Calculated properties

formula & system & functional & remark & result \\
\hline
reaction of adsorbed Si2H6 with adsorbed F to form adsorbed SiH3SiH2 and adsorbed HF on the (110) surface of CsCl-structured RuSi terminated by both Ru and Si & - & rev-vdW-DF2 & - & breaking Si-H bond distance at the TS 2.28 Å; H···F distance in the TS geometry (bond making) 1.41 Å; abs(ν_imag) at the TS, rigid slab 905 cm-1; q_ads(TS), net Bader charge 0.03 e; E_ZPE(TS) − E_ZPE(IS) -0.10 eV \\
the reaction SiH4* → SiH3* + H* on Rh(111) precovered with 9.9 Si per nm² & 1.01 nm² cell & rev-vdW-DF2 & - & breaking Si-H bond distance at the TS 1.67 Å; abs(ν_imag) at the TS, rigid slab 305 cm-1; q_ads(TS), net Bader charge -0.12 e; E_ZPE(TS) − E_ZPE(IS) -0.08 eV \\
splitting of chemisorbed SiH2F2 into adsorbed SiHF2 and a hydrogen adatom on Si-terminated NbSi2(10-12) & - & rev-vdW-DF2 & - & breaking Si-H bond distance at the TS 2.02 Å; abs(ν_imag) at the TS, rigid slab 563 cm-1; q_ads(TS), net Bader charge -0.73 e; E_ZPE(TS) − E_ZPE(IS) -0.07 eV \\
the reaction SiH2Cl* → SiHCl* + H* on Ni-terminated δ-Ni2Si(100) (axes b < a < c) & - & rev-vdW-DF2 & - & breaking Si-H bond distance at the TS 2.27 Å; abs(ν_imag) at the TS, rigid slab 535 cm-1; q_ads(TS), net Bader charge 0.12 e; E_ZPE(TS) − E_ZPE(IS) -0.07 eV \\
SiH3I* -> SiH2I* + H* on PtSi(011) with Si termination, in the b < a < c setting & - & rev-vdW-DF2 & - & breaking Si-H bond distance at the TS 1.61 Å; abs(ν_imag) at the TS, rigid slab 191 cm-1; q_ads(TS), net Bader charge -0.13 e; E_ZPE(TS) − E_ZPE(IS) -0.06 eV \\
the reaction cyclo[CH(SiH)CHCHCHCH]* → cyclo[CH(Si)CHCHCHCH]* + H* on Co/Si-terminated CoSi2(110) & - & rev-vdW-DF2 & the saddle has no imaginary mode on a rigid slab & breaking Si-H bond distance at the TS 1.87 Å; q_ads(TS), net Bader charge 0.00 e; E_ZPE(TS) − E_ZPE(IS) -0.06 eV \\
dissociation of adsorbed SiH2N(CH3)2 into adsorbed SiHN(CH3)2 and H on Mo(111) & - & rev-vdW-DF2 & - & breaking Si-H bond distance at the TS 1.88 Å; abs(ν_imag) at the TS, rigid slab 554 cm-1; q_ads(TS), net Bader charge -0.75 e; E_ZPE(TS) − E_ZPE(IS) -0.06 eV \\
surface decomposition of SiHBr* to SiBr* + H* on the Si termination of TiSi2(111) in the C54 phase & - & rev-vdW-DF2 & - & breaking Si-H bond distance at the TS 2.32 Å; abs(ν_imag) at the TS, rigid slab 440 cm-1; q_ads(TS), net Bader charge -0.63 e; E_ZPE(TS) − E_ZPE(IS) -0.08 eV \\
splitting of chemisorbed SiHCl into adsorbed SiCl and a hydrogen adatom on Si-terminated TaSi2(10-12) & - & rev-vdW-DF2 & - & breaking Si-H bond distance at the TS 1.98 Å; abs(ν_imag) at the TS, rigid slab 334 cm-1; q_ads(TS), net Bader charge -0.52 e; E_ZPE(TS) − E_ZPE(IS) -0.04 eV \\
SiH2Cl2* → SiHCl2* + H* on Co/Si-terminated CoSi(100) & - & rev-vdW-DF2 & it probably has a faster way to split & breaking Si-H bond distance at the TS 2.65 Å; abs(ν_imag) at the TS, rigid slab 380 cm-1; q_ads(TS), net Bader charge -0.40 e; E_ZPE(TS) − E_ZPE(IS) -0.07 eV \\
the reaction SiH* → H* + Si* on Mo/Si-terminated tetragonal MoSi2(110) & - & rev-vdW-DF2 & - & breaking Si-H bond distance at the TS 2.08 Å; abs(ν_imag) at the TS, rigid slab 191 cm-1; q_ads(TS), net Bader charge -0.08 e; E_ZPE(TS) − E_ZPE(IS) -0.06 eV \\
splitting of chemisorbed SiHBr3 into adsorbed SiBr3 and a hydrogen adatom on Si-terminated Mo3Si(110) & - & rev-vdW-DF2 & the barrier may be too low, as DFT didn't follow the whole path; it probably has a faster way to split & breaking Si-H bond distance at the TS 1.73 Å; abs(ν_imag) at the TS, rigid slab 105 cm-1; q_ads(TS), net Bader charge -0.53 e; E_ZPE(TS) − E_ZPE(IS) -0.09 eV \\